Task: estimate the DFT-HSE06 result for a (0 1 0)-oriented surface of mercury zinc sulfide (HgZnS₂) in Pna2₁ (thickness t = 7.9 Å).
Answer: mean distance to the nearest neighbour 2.340 Å, distance between the film's outermost nuclei 6.510 Å and shortest distance between two atoms 2.258 Å

Q: What does DFT-r2SCAN give for a (1 0 0)-oriented surface of silver copper thallium chloride (AgCuTl₂Cl₆) in I4/mmm (thickness t = 13.7 Å)?
A: The mean distance to the nearest neighbour is 2.503 Å, the distance between the film's outermost nuclei is 13.54 Å and the shortest distance between two atoms is 2.210 Å.

Task: estimate the DFT-HSE06 result for the (11-20) surface of SrCa2N2 in P-3m1 (9.8 Å film).
Answer: mean distance to the nearest neighbour 2.380 Å, distance between the film's outermost nuclei 8.163 Å and shortest distance between two atoms 2.269 Å

Task: estimate the DFT-r2SCAN result for the (010) surface of InGa4PAs4 in Imm2 (4.0 Å film).
Answer: mean distance to the nearest neighbour 2.386 Å, distance between the film's outermost nuclei 4.991 Å and shortest distance between two atoms 2.271 Å

Q: What does DFT-PBEsol give for a (1 1 0)-oriented surface of Ti-Mn-Rh compound TiMnRh₂ in P4/mmm (thickness t = 8.7 Å)?
A: The mean distance to the nearest neighbour is 2.552 Å, the distance between the film's outermost nuclei is 6.630 Å and the shortest distance between two atoms is 2.455 Å.

Q: What does DFT-r2SCAN give for a (0 0 1)-oriented surface of magnesium rhodium silicide (MgRh₂Si) in Cmcm (thickness t = 17.5 Å)?
A: The mean distance to the nearest neighbour is 2.440 Å, the distance between the film's outermost nuclei is 16.68 Å and the shortest distance between two atoms is 2.272 Å.

Q: What does DFT-PBEsol give for a (100)-oriented slab of Ti-Mo-Al compound Ti₂MoAl₃ (thickness ≈ 8 Å, indices referred to the ordered cell, Ga substituted for the outermost Al)?
A: The mean distance to the nearest neighbour is 2.631 Å, the height between the outermost atoms is 6.143 Å and the distance from a replaced site to the nearest atom of the rest of the film is 2.680 Å.

Q: What does DFT-HSE06 give for CaCsSbCl₆(112̄0) in P312 (thickness t = 10.5 Å)?
A: The mean distance to the nearest neighbour is 2.677 Å, the distance between the film's outermost nuclei is 9.853 Å and the shortest distance between two atoms is 2.449 Å.